B impurity in the Σ27 (115)/[1-10] symmetrical tilt grain boundary of fcc Cu, energetically preferred site, 1.00 nm² of boundary area per solute atom / r2SCAN meta-GGA / closest B-Cu separation at the solute atom 2.00 Å / q_Bader of the B solute -0.33 e / Voronoi volume of the B solute 7.3 Å^3